First-principles data

Calculations on an As-on-O substitution (As_O) in 2H delafossite CuAlO2 (on 1 of 16 sublattice sites) with r²SCAN+rVV10 yield a calculated widest gap in the density of states around EF of 0.886 eV and a calculated E_LUMO − E_HOMO of 0.000 eV.
Calculations on a neutral Al-on-Ga antisite defect (Al_Ga) (site 1 of 3) in tetragonal Al1 Ga4 Pd3 Y2 in P-4m2, No. 115 (periodic cell with 30 atoms) with rSCAN yield a density of states within about 0.4 eV of the Fermi energy of 0.470 states/eV per atom.
Calculations on a (001)-oriented orthorhombic Au5 Cu6 Mn1 surface in Immm, No. 71 (t_film = 11.8 Å) with r²SCAN yield a density of states within about 0.2 eV of the Fermi energy of 0.338 states/eV per atom, a spin polarization ratio near the Fermi energy of -0.51 % and a largest on-site spin moment of 4.186 Bohr magnetons.
Calculations on a C-on-N substitution (C_N) in rhombohedral N1 Np2 Sb1 in R-3m, No. 166 (25% C-doped) with rMS-RPBEl yield a density of states within about 0.4 eV of the Fermi energy of 2.288 states/eV per atom, a spin polarization ratio near the Fermi energy of 72.99 %, a total spin moment ms of the cell of 29.25 Bohr magnetons and a largest on-site spin moment of 3.545 Bohr magnetons.